First-principles data

gas-phase reaction Zn(OiPr)2 + H2S → Zn(OiPr)(SH) + iPrOH by CCSD(T)//PBE0-D3(BJ) (remark: not checked against measurements) => ΔrH(298 K) -46.8 kJ mol⁻¹
unfunctionalized a-InGaZnO4, reaction H2 → H* + H* (dissociative adsorption), simulation cell of area 1.16 nm² by HSE06-D3(BJ)//r2SCAN+rVV10 (remark: not checked against measurements; a product with both H on O may be much lower; one patch of a glass that a learned potential made) => reaction energy ΔEr with respect to the isolated reactants -0.65 eV
amorphous SiO2 with 4.1 OH/nm², reaction O-H* + Hf(NMe2)4 → O-Hf(NMe2)3* + HNMe2 (Hf(NMe2)4 = tetrakis(dimethylamido)hafnium) at a full inhibitor layer of butylphosphonic acid (bound by BuPO3H2 + OH* → PC4H10O3* + H2O; 3.4 per nm²), 1.45 nm² supercell, gas pressure 10 Pa by transition-state theory on r2SCAN+rVV10 (remark: not checked against measurements; from a constrained structure, not a true saddle; one patch of a glass that a learned potential made; the slab has a lower form; with estimated vibrations) => log10 of the forward prefactor in s⁻¹ at 250 °C, with the adsorbed state as the initial state 9.9, log10 of the forward rate constant from the adsorbed state (s⁻¹) at 250 °C -33.8
ZnO, point defect N_O, charge +2, spin 1/2, about Cs symmetry, nucleus: O with 1 N at 1.36 Å and 1 Zn at 2.00 Å, 1.36 Å from the atom with the most spin by DFT-HSE06 (remark: this charge is never the stable one) => ¹⁷O hyperfine coupling (Axx + Ayy + Azz)/3 -35.9 MHz, electron–nuclear dipolar coupling constant T for ¹⁷O (A∥ = A_iso + 2T) -61.2 MHz, electric quadrupole interaction constant eQV_zz/h of O-17 -10.9 MHz, asymmetry parameter of the electric-field-gradient (EFG) tensor 0.77, atomic spin population (Voronoi partitioning) 0.351 electrons, local s-channel spin population (PAW-sphere projection) 0.007 electrons
aqueous-phase Si–H scission by OH⁻ in the Si(SiH3)F2-H cluster model of Si, explicit solvation by 3 further H2O, 1 mol dm⁻³ etchant, by an associative mechanism by ωB97M-V/C-PCM//B3LYP-D4 (remark: this method missed its lab check) => activation free energy at 25 °C (largest rise from the reactants or any earlier minimum) 74.2 kJ mol⁻¹, log10 of the Eyring rate constant per bond (s⁻¹) at 25 °C and 1 M etchant -0.2
aqueous Al(OH)F(H2O)-OAl(OH)2(H2O) + H3PO4 reaction (Al–O cleavage, Al2O3 cluster model), 3 additional explicit water molecules, 1 M etchant, pathway in which the metal first binds the incoming group by ωB97M-V/SMD//B3LYP-D4 (remark: this method missed its lab check; the metal has fewer neighbors than in many solids, so may react far more easily than its film; the metal may hold too few waters; ωB97M-V's barriers on metals are below measured ones; forms with a further bridge, which can be much lower, were left out) => gas-phase electronic contribution to ΔG‡ at 25 °C 115.2 kJ mol⁻¹, continuum solvation correction ΔΔG_solv to the free-energy barrier at 25 °C -56.5 kJ mol⁻¹, ΔZPE‡ at 25 °C -9.1 kJ mol⁻¹, thermal enthalpy contribution to ΔG‡ at 25 °C 1.3 kJ mol⁻¹, −TΔS‡ at 25 °C -4.9 kJ mol⁻¹
CaF2 [#225], vacancy-assisted diffusion of substitutional O on F sites, path: the lowest for long-range travel, charge 0 by DFT-PBEsol (remark: not checked against measurements) => activation barrier for hopping 1.00 eV, migration volume (positive if pressure raises the barrier) 0.7 Å³, strain derivative of the migration barrier for biaxial strain in the (001) plane (tensile positive), minimum over orientations -77 meV/%, highest slope of migration energy vs. tensile biaxial strain in the (001) plane among hop orientations 30 meV/%, lowest (signed) strain coefficient of the migration energy among orientations, under uniaxial tension along [110] -45 meV/%, largest (most positive) strain coefficient of the migration energy among orientations, under uniaxial tension along [110] 8 meV/%
TaF3 adsorbed on Al-terminated Al3Ta(110) by r2SCAN+rVV10//rev-vdW-DF2 (remark: the same calculation in rev-vdW-DF2 missed its lab check on binding energies) => ΔG of adsorption at 200 °C and a pressure of 10 Pa, harmonic adsorbate model -2.28 eV, ΔG of adsorption at 300 °C and a pressure of 10 Pa, harmonic adsorbate model -2.01 eV, ΔG of adsorption at 400 °C and a pressure of 10 Pa, harmonic adsorbate model -1.74 eV
Si [#227], Al_i at the core of the vacancy-type Frank partial dislocation, Burgers vector 1/3⟨111⟩, line along ⟨110⟩, fault plane (111), core structure: 5/7 ring, with every atom fourfold, one defect per 15.4 Å of line by DFT-r2SCAN (remark: this method missed its lab check) => defect–dislocation interaction energy, attraction counted as positive, Fermi energy 0.15 eV above the valence band edge 1.45 eV, defect–dislocation interaction energy, attraction counted as positive, Fermi energy 0.54 eV above the valence band edge 1.81 eV
gaseous ZnEtCl, name: chloro(ethyl)zinc by PBE0-D3(BJ)//ωB97X-D3(BJ) => vertical IP 10.06 eV
Si3N4 [#176], β-Si3N4 structure, equibiaxial tensile strain in the (11-20) plane, out-of-plane lattice relaxed by DFT-r2SCAN (remark: past the peak, where the crystal may have given way; past the first instability in r2SCAN) => strain along the plane normal under 21% biaxial strain -17.1 %
NiSi [#62], diffusion of interstitial In, b is the shortest and c the longest lattice vector by DFT-r2SCAN (remark: not checked against measurements) => migration barrier Em (∥ [010]) 1.78 eV, migration barrier in all three dimensions 2.37 eV, E_sol of In at the highest saddle point (μ_In = E_bulk) 5.62 eV